With PET-OMat-S (machine-learned potential), we obtain for the (10-10) CuMgSb surface (P63mc) (3.7 Å thick film) a surface formation energy of 0.7 J/m².
Calculations on the (101) surface of Zr5Ga3 (I4/mcm) (7.2 Å film) with PBEsol yield a surface formation energy of 1.8 J/m².
Calculations on the (001) ReSrF6 surface (Fm-3m) (13.0 Å thick film) with HSE06 yield a surface formation energy of 0.3 J/m².
Calculations on the (110) Mn2NbZr surface (P4/mmm) (4.3 Å thick film) with PBEsol yield a surface formation energy of 2.2 J/m².